Calculated properties

Q: What does optB88-vdW//rev-vdW-DF2 give for SiH3CH3 adspecies on the Si termination of Mo5Si3(110) (remark: the same calculation in rev-vdW-DF2 missed its lab check; some starts fell apart, so it may be short-lived)?
A: The adsorption energy E_ads (negative = bound) is -1.15 eV and the formation energy E_f with respect to gaseous CH4, SiH4 and H2 is -0.90 eV.

Task: estimate the optB88-vdW//rev-vdW-DF2 result for adsorbed SiCl4 on the silicon-terminated (111) surface of CoSi2 already bearing 6.3 CH2CHCH2 per square nanometer (1.12 nm² of surface per periodic cell) (remark: the same calculation in rev-vdW-DF2 missed its lab check on clean surfaces; the surface itself rearranges; the search may have missed a lower arrangement of the layer).
Answer: adsorption energy E_ads (negative = bound) -0.62 eV and change in adsorption energy relative to the clean surface (positive = weaker binding) -0.11 eV

Task: estimate the HSE06-D3//r2SCAN+rVV10 result for SF6 on hydroxylated wurtzite-phase ZnO(0001) carrying 5.6 μ-OH groups per nm² (non-dissociative adsorption, θ = 0.92 nm⁻²) (remark: not checked against measurements; the slab has an unscreened polarization field).
Answer: adsorption energy (negative if bound) -0.28 eV

Q: What does rev-vdW-DF2 give for AlCl3 adsorbed on Al-terminated RuAl(100) precovered with 2.5 Me-amd per nm² (1.61 nm² cell, Me-amd: N,N'-dimethylacetamidinate) (remark: this method missed its lab check on clean surfaces; the layer rearranges into a higher form than its reference, and a lower one may exist)?
A: The adsorption energy E_ads (negative = bound) is -2.39 eV.

Task: estimate the HSE06-D3//r2SCAN+rVV10 result for Hf(NMe2)4 adsorbed on bare diamond(100), with symmetric dimers (2×1) (non-dissociative adsorption, θ = 0.99 nm⁻²) (remark: the same calculation in r2SCAN+rVV10 missed its lab check; partly dissociated, with a bond stretched by over 18%; at best metastable, as a reacted form is lower in r2SCAN+rVV10).
Answer: adsorption energy (negative if bound) -3.17 eV

Task: estimate the RPBE//rev-vdW-DF2 result for HCOOH(ads) on Ru(10-15) with an initial acetylacetonate coverage of 1.8 per nm² (1.69 nm² cell, acac: acetylacetonate) (remark: the same calculation in rev-vdW-DF2 missed its lab check on clean surfaces).
Answer: adsorption energy E_ads (negative = bound) -0.31 eV

Q: What does HSE06-D3//r2SCAN+rVV10 give for SiH2I2 on a Si0.5Ge0.5(100) slab with Si-bound OH and Ge-bound H on each dimer, on alternating sides of the row (non-dissociative adsorption, θ = 0.82 nm⁻²) (remark: not checked against measurements; one random arrangement of the alloy; at best metastable, as a reacted form is lower in r2SCAN+rVV10)?
A: The adsorption energy (negative if bound) is -0.73 eV.

Q: What does rev-vdW-DF2 give for NO(ads) on Mo(110) with an initial acetylacetonate coverage of 2.3 per nm² (1.75 nm² cell, acac: acetylacetonate) (remark: this method missed its lab check on clean surfaces; the layer has a lower arrangement that the search missed)?
A: The adsorption energy E_ads (negative = bound) is -3.63 eV.

Q: What does rev-vdW-DF2//r2SCAN+rVV10 give for WCl5 on alpha-cristobalite SiO2(101) bearing 4.9 surface F per nm² (non-dissociative adsorption, θ = 0.61 nm⁻²) (remark: not checked against measurements)?
A: The adsorption energy (negative if bound) is -0.33 eV.

Task: estimate the RPBE//rev-vdW-DF2 result for HCHO/Ir(100) (remark: the same calculation in rev-vdW-DF2 missed its lab check).
Answer: adsorption energy E_ads (negative = bound) -0.61 eV and formation energy E_f with respect to gaseous CH4, H2O and H2 1.76 eV

Task: estimate the rev-vdW-DF2 result for N2 on CO/Rh(111) at a precoverage of 9.9 CO/nm² (1.01 nm² of surface per periodic cell) (remark: this method missed its lab check on clean surfaces).
Answer: adsorption energy E_ads (negative = bound) -0.40 eV and change in adsorption energy relative to the clean surface (positive = weaker binding) 0.24 eV

Q: What does rev-vdW-DF2 give for CoCp2 adsorbed on Co/Si-terminated CoSi(100) precovered with 5.1 CH3 per nm² (1.56 nm² of surface per periodic cell) (remark: this method missed its lab check on clean surfaces)?
A: The adsorption energy E_ads (negative = bound) is -0.84 eV and the change in adsorption energy relative to the clean surface (positive = weaker binding) is 0.57 eV.